Calculated properties

WNb3S7Te (Pm), (001) plane strained biaxially by -2.4% by r2SCAN+rVV10 -> lattice constant a 5.650 angstrom, unit cell dimension b 3.265 angstrom, c-axis length 12.69 angstrom, density 5.781 g cm⁻³, mean nearest-neighbour (NN) spacing 2.454 angstrom, shortest bond length from W to its first coordination sphere 2.389 angstrom
In2B2Al3Sb7 (R3m) by PET-OMat-S+D3(BJ) (machine-learned potential) -> cell volume per atom 27 Å^3/atom
ruthenium aluminum silicide (Ru3Al2Si) (Cmmm), (100) plane strained biaxially by +3% by optB86b-vdW -> density of states within about 0.2 eV of the Fermi energy 0.610 states/eV per atom
cesium yttrium manganese chloride (CsYMnCl6) (P312) by DD-r2SCANH -> net spin moment 0.6 μB per atom